DFT results

Compound & Symmetry & Case & Method & Remark & Result \\
\hline
tetragonal ScZr$_{4}$In$_{5}$(110) surface & P4/mmm, No. 123 & 8.8 Å film & DFT-HSE06 & - & density of states within about 0.2 eV of the Fermi level 0.778 states/eV per atom \\
monoclinic Ga$_{5}$AlN$_{5}$As & Cm, No. 8 & neutral nitrogen monovacancy ($\mathrm{V_{N}}$) (site 2 of 5), 36-atom cell, from the pure elements & DFT-PBEsol & - & defect formation energy 3.06 eV \\
hexagonal Cu$_{5}$In & P$\bar{6}$2m, No. 189 & - & DFT-HSE06 & doubtful: it includes the strain energy of another functional's geometry & energy of formation -0.02 eV per atom \\
CdSiP$_{2}$ chalcopyrite & - & copper atom occupying a cadmium lattice site ($\mathrm{Cu_{Cd}}$), 1 in 8 & DFT-r2SCAN & - & lattice constant a 5.657 Å; lattice constant c 10.40 Å; mean distance from the doped site to its 4 nearest neighbours 2.364 Å; change in volume per atom -2.067 % \\